## otherwise hydrogen-covered germanium (110) surface, reaction Si2H5* → SiH* + SiH4(g) (elimination from an adsorbed fragment; the group's SiH3 leaves with one of its own H atoms) at two bonded surface atoms (Ge-Si2H5 and Ge-H), 1.36 nm² supercell
RPBE//r²SCAN+rVV10 results
remark: not checked against measurements
reaction energy (to the separated products): 1.44 eV
reaction energy (to the adsorbed products, before desorption): 1.55 eV
desorption energy of the gaseous product: -0.11 eV

## reaction SiOC(CH3)(CHC(CH3)(O))* → acac* + Si* on Si-terminated MnP-type RhSi(011) (axes b < a < c), acac: acetylacetonate
RPBE//rev-vdW-DF2 results
remark: not checked against measurements
reaction energy (each species adsorbed separately): 0.29 eV